{"formula": "villiaumite (NaF)", "case": "mobile electrons", "xc": "HSE06 with spin–orbit coupling", "S at carrier concentration 1e+18 cm⁻³ and T = 900 K [μV/K]": -563, "S at carrier concentration 1e+19 cm⁻³ and T = 900 K [μV/K]": -366, "S at carrier concentration 1e+20 cm⁻³ and T = 900 K [μV/K]": -180}
{"formula": "Zn2Sn3O8", "sg": "No. 186", "case": "temp. 300 K", "xc": "r2SCAN", "lattice thermal conductivity along the a axis within a single 100 nm grain [W/(m K)]": 5.6, "grain-interior phonon thermal conductivity parallel to b at 100 nm grain size [W/(m K)]": 5.6, "single-grain lattice thermal conductivity κl (c axis, 100 nm grain) [W/(m K)]": 2.8}
{"formula": "MgMn2O8", "sg": "No. 164", "xc": "r2SCAN+rVV10", "remark": "has imaginary modes", "minimum phonon frequency (negative if imaginary) [1/cm]": -47, "maximum phonon wavenumber [1/cm]": 1066, "zone-center wavenumber νLO of the highest longitudinal mode [1/cm]": 1065}
{"formula": "ZrSeS", "sg": "No. 156", "xc": "r2SCAN+rVV10", "per-axis rms displacement of Zr atoms from equilibrium at 0 K [Å]": 0.041, "per-axis rms displacement of Se atoms from equilibrium at 0 K [Å]": 0.042, "per-axis rms displacement of S atoms from equilibrium at 0 K [Å]": 0.050}
{"formula": "BaLa2Ge2S8", "sg": "No. 9", "xc": "r2SCAN and r2SCAN+rVV10", "largest component of the Pockels tensor [pm/V]": 1.55, "maximum n³r [pm/V]": 18.8, "maximum n³r/ε with ε along the applied field [pm/V]": 1.61}
{"formula": "fresnoite (Ba2TiSi2O8)", "case": "Ba 3d5/2 level", "xc": "HSE06", "binding energy below the valence band edge [eV]": 773.11}
{"formula": "rutile SnO2", "sg": "P42/mnm", "xc": "r2SCAN", "Frohlich mass (hole) [m_e]": 1.5, "Fröhlich effective mass for electrons [m_e]": 0.22}
{"formula": "Y2PS", "sg": "R-3m", "xc": "r2SCAN", "plasma frequency ωp [eV]": 5.2, "RMS Fermi speed [×10⁶ m/s]": 0.85, "Allen–Dynes logarithmically averaged phonon energy [meV]": 21, "Allen–Dynes root-mean-square phonon frequency ω2 [meV]": 25, "Eliashberg function moment 2∫ω α²F(ω) dω [meV²]": 180, "median phonon energy weighted by α²F(ω)/ω [meV]": 19}
{"formula": "DyCo(CN)6·4H2O", "sg": "Cmcm", "xc": "r2SCAN+rVV10", "root mean square displacement (RMSD) of N along the crystallographic a axis at 298 K [Å]": 0.151, "b-axis RMS displacement of N at 298 K [Å]": 0.160, "root-mean-square displacement of nitrogen along the c axis at 298 K [Å]": 0.137, "root mean square displacement (RMSD) of H along the crystallographic a axis at 298 K [Å]": 0.258, "b-axis RMS displacement of H at 298 K [Å]": 0.220, "root-mean-square displacement of hydrogen along the c axis at 298 K [Å]": 0.187}
{"formula": "CuInGeSe4", "sg": "No. 82", "xc": "HSE06 with spin–orbit coupling", "a-axis Seebeck coefficient αa (undoped, T = 900 K) [μV/K]": -644, "thermoelectric power of the undoped crystal parallel to the c axis at 900 K [μV/K]": -452}
{"formula": "ErS2", "sg": "No. 14", "xc": "r2SCAN", "F_vib(50 K) [meV atom⁻¹]": 36, "F_vib(100 K) [meV atom⁻¹]": 33, "F_vib(200 K) [meV atom⁻¹]": 16, "F_vib(298 K) [meV atom⁻¹]": -11, "F_vib(600 K) [meV atom⁻¹]": -136, "F_vib(1000 K) [meV atom⁻¹]": -360}
{"formula": "BaPdTe", "sg": "No. 109", "case": "mobile electrons", "xc": "r2SCAN with spin–orbit coupling", "remark": "The undoped crystal's own electrons and holes change the coefficient by 10 μV/K or more up to 10¹⁸ per cm³ at 600 K and up to 10¹⁹ at 900 K, and the second set's often at heavier doping and lower temperature too. Those values, of which some even have their sign reversed, hang on the gap, and on giving electrons and holes the same relaxation time. r2SCAN usually makes a gap too narrow. HSE06 gives these bands a gap of 1.08 eV", "S at carrier concentration 1e+18 cm⁻³ and T = 600 K [μV/K]": -463, "S at carrier concentration 1e+19 cm⁻³ and T = 600 K [μV/K]": -500, "S at carrier concentration 1e+20 cm⁻³ and T = 600 K [μV/K]": -325, "S at carrier concentration 1e+21 cm⁻³ and T = 600 K [μV/K]": -164}